Calculated properties

DFT (r2SCAN) gives W2TaNa10SbS16 (I-4, No. 82) a density ρ of 3.09 g/cm3, an E_compound − E_competing phases of 17 meV/atom and an energy of cohesion of 3.87 eV/atom.
r2SCAN+U predicts that Co7SrF16 (P1, No. 1) (remark: the magnetic order is undecided) has a magnetic moment of 0.12 μB per atom.
r2SCAN+rVV10 predicts that Hg2GeSiS4 (I-42m, No. 121) has a cell volume per atom of 26.2 Å³ per atom.
DFT (r2SCAN) gives La2Po2O (Ibam, No. 72) a G of 21 GPa and a Young's modulus E of 55 GPa.